compound, space group, system, method, remark, result
Ag2HgGeSe3Te, Cm, "(010) slab, film thickness 12.6 Å", MS0, -, electron affinity 4.95 eV
RhPt2Bi4, -, "(001)-oriented slab, roughly 12 angstroms thick, using the ordered phase's crystallographic axes, outermost bismuth atoms replaced by antimony", GGA-PBEsol, -, work function 4.64 eV
TiCo2Se3, P21/m, -, DFT-LDA, doubtful: it includes the strain energy of another functional's geometry, energy of formation -0.57 eV per atom
ZrIrPdAl, F-43m, -, GGA-PBEsol, -, bulk modulus 195 GPa
Heusler HoAu2In, -, "(110) slab, film thickness 9.8 Å", GGA-PBEsol, -, work function 3.75 eV
Cu6InO8, I4/mmm, "N substituting for O, 1 in 16", HSE, -, substitution energy 3.23 eV
Ta5Nb6Pd, Immm, "(001) slab, film thickness 20.6 Å", optPBE-vdW, -, density of states within about 0.2 eV of the Fermi level 1.096 states/eV per atom
Ti2Si, P63/mmc, "(10-10) surface, 11.4 Å film", HSEsol, -, work function 4.17 eV
TiNbMo2, Fm-3m, -, GGA-PBEsol, -, density of states within about 0.4 eV of the Fermi level 1.117 states/eV per atom
Li3Ba2TaN4, C2/c, "(001) slab, film thickness 19.2 Å", BEEF-vdW, -, electron affinity 2.00 eV
Ta7NbN8, P-6m2, -, PBEsol+DMFT, -, largest lasting moment of a d shell in the paramagnet 0.000 μB; largest instantaneous moment of a d shell 1.567 μB; mass enhancement of the quasiparticles 1.010
Sr3Ca5, R-3m, "(11-20) slab, film thickness 8.0 Å", optB88-vdW, doubtful, density of states within about 0.2 eV of the Fermi level 1.295 states/eV per atom